DFT results

r2SCAN run on BaCd2Sb2 [No. 164] finished: softest optical mode frequency at q = 0 (negative if unstable) = 41.62 1/cm
PET-OMat-S (machine-learned potential) run on Co2FeNi [No. 123] finished: softest optical mode frequency at q = 0 (negative if unstable) = 184.1 1/cm
RPBE run on GeSSe, sheet finished: calculated bandgap energy = 0.2 eV
LDA run on CoFe2Ni [No. 47], (001) biaxial strain, ε = -1% finished: lattice parameter along the a axis = 2.390 Å, unit-cell edge length b = 3.400 Å, unit cell dimension c = 4.864 Å, ρ = 9.633 g/cc, average nearest-neighbour interatomic distance = 2.382 Å, smallest first-neighbour distance of iron = 2.374 Å